| crystal | symmetry | functional | result |
|---|---|---|---|
| CsSm2CuSe4 | #63 | r2SCAN+rVV10 | root-mean-square displacement of Cs along one axis at 0 K 0.044 Å; root-mean-square displacement of Sm along one axis at 0 K 0.037 Å; root-mean-square displacement of Cu along one axis at 0 K 0.053 Å; root-mean-square displacement of Se along one axis at 0 K 0.043 Å |
| BaLa2PtO5 | P4/mbm | DFT-r2SCAN | root-mean-square displacement of Ba along one axis at 0 K 0.041 Å; root-mean-square displacement of La along one axis at 0 K 0.032 Å; root-mean-square displacement of Pt along one axis at 0 K 0.028 Å; root-mean-square displacement of O along one axis at 0 K 0.063 Å |
| Ba2SeS | R-3m | r2SCAN+rVV10 | root-mean-square displacement of Ba along one axis at 0 K 0.040 Å; root-mean-square displacement of Se along one axis at 0 K 0.046 Å; root-mean-square displacement of S along one axis at 0 K 0.057 Å |
| PdGeSeS2 | #12 | r2SCAN+rVV10 | root-mean-square displacement of Pd along one axis at 0 K 0.039 Å; root-mean-square displacement of Ge along one axis at 0 K 0.043 Å; root-mean-square displacement of Se along one axis at 0 K 0.043 Å; root-mean-square displacement of S along one axis at 0 K 0.054 Å |
| Pd2Si | #189 | DFT-r2SCAN | root-mean-square displacement of Pd along one axis at 0 K 0.039 Å; root-mean-square displacement of Si along one axis at 0 K 0.051 Å |
| TiMnCoGe | F-43m | DFT-r2SCAN | root-mean-square displacement of Ti along one axis at 0 K 0.038 Å; root-mean-square displacement of Mn along one axis at 0 K 0.036 Å; root-mean-square displacement of Co along one axis at 0 K 0.037 Å; root-mean-square displacement of Ge along one axis at 0 K 0.035 Å |
| Na3Ca3InP4 | #186 | DFT-r2SCAN | root-mean-square displacement of Na along one axis at 0 K 0.078 Å; root-mean-square displacement of Ca along one axis at 0 K 0.058 Å; root-mean-square displacement of In along one axis at 0 K 0.039 Å; root-mean-square displacement of P along one axis at 0 K 0.057 Å |
| chalcopyrite CdSiAs2 | #122 | DFT-r2SCAN | root-mean-square displacement of Cd along one axis at 0 K 0.045 Å; root-mean-square displacement of Si along one axis at 0 K 0.049 Å; root-mean-square displacement of As along one axis at 0 K 0.042 Å |
| In2VO5 | #33 | r2SCAN+U | root-mean-square displacement of In along one axis at 0 K 0.034 Å; root-mean-square displacement of V along one axis at 0 K 0.037 Å; root-mean-square displacement of O along one axis at 0 K 0.055 Å |
| SrSc2O4 | Pnma | DFT-r2SCAN | root-mean-square displacement of Sr along one axis at 0 K 0.037 Å; root-mean-square displacement of Sc along one axis at 0 K 0.040 Å; root-mean-square displacement of O along one axis at 0 K 0.054 Å |
| Mn3Co8Si5 | #221 | DFT-r2SCAN | root-mean-square displacement of Mn along one axis at 0 K 0.037 Å; root-mean-square displacement of Co along one axis at 0 K 0.037 Å; root-mean-square displacement of Si along one axis at 0 K 0.045 Å |
| Ba5Bi3O | #140 | r2SCAN+rVV10 | root-mean-square displacement of Ba along one axis at 0 K 0.044 Å; root-mean-square displacement of Bi along one axis at 0 K 0.038 Å; root-mean-square displacement of O along one axis at 0 K 0.065 Å |
| Al2CS | #122 | DFT-r2SCAN | root-mean-square displacement of Al along one axis at 0 K 0.048 Å; root-mean-square displacement of C along one axis at 0 K 0.052 Å; root-mean-square displacement of S along one axis at 0 K 0.046 Å |
| PrMnGeO5 | #2 | r2SCAN+U | root-mean-square displacement of Pr along one axis at 0 K 0.033 Å; root-mean-square displacement of Mn along one axis at 0 K 0.038 Å; root-mean-square displacement of Ge along one axis at 0 K 0.035 Å; root-mean-square displacement of O along one axis at 0 K 0.056 Å |
| delafossite AgCrO2 | - | r2SCAN+U | root-mean-square displacement of Ag along one axis at 0 K 0.039 Å; root-mean-square displacement of Cr along one axis at 0 K 0.035 Å; root-mean-square displacement of O along one axis at 0 K 0.050 Å |
| Cu2ZnO4 | #227 | DFT-r2SCAN | root-mean-square displacement of Cu along one axis at 0 K 0.035 Å; root-mean-square displacement of Zn along one axis at 0 K 0.040 Å; root-mean-square displacement of O along one axis at 0 K 0.051 Å |